Simulation summary

Within DFT-PBE, Li₈VO₆ (space group R-3) ((0001) plane strained biaxially by -2%) (remark: doubtful) is found to have an average DOS within approximately ±0.4 eV of the Fermi level of 0.234 states/eV per atom and a spin polarisation near the Fermi level of 99.25 %.

Si7C9 (space group Pmm2) (at 0.5 GPa) was studied in r2SCAN+rVV10, where its average DOS within approximately ±0.4 eV of the Fermi level equals 0.051 states/eV per atom.

Within PBE+D3(BJ), Sb₃B₅N₈ (space group P3m1) is found to have an average DOS within approximately ±0.4 eV of the Fermi level of 0.101 states/eV per atom.

NbSi2C3 (space group P3m1) (on the lattice of TiSi2C3) was studied in SCAN (remark: doubtful: the average over energy may be far from the value at the Fermi level itself, and can even change the other way), where its average DOS within approximately ±0.4 eV of the Fermi level equals 0.246 states/eV per atom.

NbTi3O8 (space group P2/m) (+3% shear strain between [010] and [001]) was studied in DFT-PBE (remark: doubtful), where its average DOS within approximately ±0.4 eV of the Fermi level equals 0.343 states/eV per atom.

Within DFT (LDA), Fe₂AlO₄ spinel (space group Fd-3m) is found to have an average DOS within approximately ±0.4 eV of the Fermi level of 0.391 states/eV per atom, a spin polarisation near the Fermi level of -82.81 % and a highest spin moment of any atom of 3.927 μB.

Within DFT-PBE, β-Ag2Te (space group P21/c) (+1.5% biaxial strain in the (001) plane) (remark: doubtful) is found to have an average DOS within approximately ±0.4 eV of the Fermi level of 0.075 states/eV per atom.

NbO₂ (space group I4/mmm) was studied in DFT (r2SCAN), where its average DOS within approximately ±0.4 eV of the Fermi level equals 0.477 states/eV per atom.

FeSeO4 (space group Cmcm) was studied in BLYP (remark: not the ground state), where its average DOS within approximately ±0.4 eV of the Fermi level equals 0.405 states/eV per atom, its spin polarisation near the Fermi level equals -80.12 % and its highest spin moment of any atom equals 1.618 μB.

Zr₂Si₆C₅Ge₃ (space group P3m1) was studied in rev-vdW-DF2, where its average DOS within approximately ±0.4 eV of the Fermi level equals 0.246 states/eV per atom.

Within DFT-PBE, NiPdRh₄S₈ (space group F-43m) (pressurized to 1.5 GPa) is found to have an average DOS within approximately ±0.4 eV of the Fermi level of 0.611 states/eV per atom.

AlB₅P₆ (space group Amm2) (pressurized to 1 GPa) was studied in PBE+D3(BJ), where its average DOS within approximately ±0.4 eV of the Fermi level equals 0.072 states/eV per atom.

WMo₂ReS₈ (space group Pmm2) (ε_[001] = +0.75%, uniaxial) was studied in PBE+D3(BJ) (remark: doubtful: the average over energy may be far from the value at the Fermi level itself, and can even change the other way), where its average DOS within approximately ±0.4 eV of the Fermi level equals 0.235 states/eV per atom.

Within r2SCAN+D3(BJ), Sb4SeS (space group P-3m1) (on the lattice of Bi4SeS) (remark: doubtful) is found to have an average DOS within approximately ±0.4 eV of the Fermi level of 0.431 states/eV per atom.

TiPt₃SSe₇ (space group Pm) (pressurized to 3 GPa) was studied in DFT-PBE (remark: doubtful), where its average DOS within approximately ±0.4 eV of the Fermi level equals 0.251 states/eV per atom.

Within DFT-PBEsol, AuCuSn₂ (space group C2/m) (-3% strain along the [001] axis, no transverse cell relaxation) is found to have an average DOS within approximately ±0.4 eV of the Fermi level of 0.360 states/eV per atom.

Pt was studied in DFT (LDA), where its average DOS within approximately ±0.4 eV of the Fermi level equals 1.559 states/eV per atom.

Within DFT-PBE, Ge₂Au₂Te₅ (space group P-3m1) (P-3m1 chemical order, 29% hetero-pairs) is found to have an average DOS within approximately ±0.4 eV of the Fermi level of 0.427 states/eV per atom.

TaVN₂ (space group P3m1) was studied in SCAN, where its average DOS within approximately ±0.4 eV of the Fermi level equals 0.542 states/eV per atom.

Co₂PtPd (space group Cmmm) (spin-restricted) was studied in DFT-PBE, where its average DOS within approximately ±0.4 eV of the Fermi level equals 2.324 states/eV per atom.

PtSb₂ (space group P-3m1) was studied in r2SCAN+rVV10, where its average DOS within approximately ±0.4 eV of the Fermi level equals 0.454 states/eV per atom.

NaLiV₄O₈ (space group F-43m) (keeping the NaLiTi₄O₈ lattice) was studied in DFT-PBE, where its average DOS within approximately ±0.4 eV of the Fermi level equals 0.719 states/eV per atom, its spin polarisation near the Fermi level equals 91.53 % and its highest spin moment of any atom equals 1.436 μB.

Si₇C₆Ge (space group R3m) was studied in rev-vdW-DF2 (remark: doubtful: the k-mesh, or the interpolation on it, may be too coarse), where its average DOS within approximately ±0.4 eV of the Fermi level equals 0.126 states/eV per atom.

Ag₅SnPbO₆ (space group P312) (ε_[11-20] = -1.5%, uniaxial) was studied in DFT (r2SCAN), where its average DOS within approximately ±0.4 eV of the Fermi level equals 0.116 states/eV per atom.

WSiC₂ (space group P3m1) was studied in DFT-PBE, where its average DOS within approximately ±0.4 eV of the Fermi level equals 0.335 states/eV per atom.

Within PW91, TaSi₂C₃ (space group P3m1) is found to have an average DOS within approximately ±0.4 eV of the Fermi level of 0.208 states/eV per atom.

TiVW2N2 (space group C2221) (-3% biaxial strain in the (001) plane, other dimensions held) was studied in DFT (LDA), where its average DOS within approximately ±0.4 eV of the Fermi level equals 0.386 states/eV per atom, its energy difference ΔE with respect to the unstrained lattice equals 49.35 meV per atom and its average in-plane stress (σ_xx + σ_yy)/2 (tensile > 0) equals -25.52 GPa.

Within LAK, WHf₃Se₂Te₆ (space group P3m1) is found to have an average DOS within approximately ±0.4 eV of the Fermi level of 0.338 states/eV per atom.

Within DFT-PBE, HfTi₇Si₈ (space group Pmmm) is found to have an average DOS within approximately ±0.4 eV of the Fermi level of 0.578 states/eV per atom.

Ni₄SiGe₃ (space group Pmn2₁) (ε_[001] = +3%, uniaxial) was studied in DFT (r2SCAN), where its average DOS within approximately ±0.4 eV of the Fermi level equals 0.313 states/eV per atom, its energy difference ΔE with respect to the unstrained lattice equals 4.688 meV per atom and its uniaxial stress (+ tensile, − compressive) equals 3.802 GPa.

NbSn₄S₈Se₂ (space group P3m1) was studied in rev-vdW-DF2, where its average DOS within approximately ±0.4 eV of the Fermi level equals 0.196 states/eV per atom.

ZrTi₂N₃ (space group C2/m) ((010) plane strained biaxially by -2.4%) was studied in TPSS, where its average DOS within approximately ±0.4 eV of the Fermi level equals 0.375 states/eV per atom.